Calculated properties

With GGA-PBEsol, we obtain for In₃Lu (space group Pm3̄m, cubic) (-1.2% equibiaxial strain in (001)) (remark: doubtful) a mean Fermi velocity of 7.135 10⁵ m/s.
Calculations on AuAsO2 (space group P4mm) with r²SCAN yield a mean Fermi velocity of 2.890 10⁵ m/s.
With r²SCAN, we obtain for LiRuCd2 (space group Fm-3m) (on the lattice of LiRuIn2) a mean Fermi velocity of 4.576 10⁵ m/s.
With GGA-PBEsol, we obtain for rock-salt EuS (space group Fm-3m) (-0.8% uniaxial strain along [111]) a mean Fermi velocity of 1.497 10⁵ m/s and a largest spin moment on one atom of 6.746 μB.
With GGA-PBE, we obtain for CuEu (space group Pm3̄m, cubic) a mean Fermi velocity of 2.990 10⁵ m/s and a largest spin moment on one atom of 6.571 μB.
Calculations on zirconium nitride (space group P6₃/mmc, hexagonal) with LDA (remark: doubtful) yield a mean Fermi velocity of 4.749 10⁵ m/s.
With LAK, we obtain for AgSn (space group P63/mmc) (remark: doubtful) a mean Fermi velocity of 10.71 10⁵ m/s.
Calculations on InAg₃ (space group Pm3̄m, cubic) (using the Cd₃In cell parameters) with LDA (remark: doubtful) yield a mean Fermi velocity of 11.45 10⁵ m/s.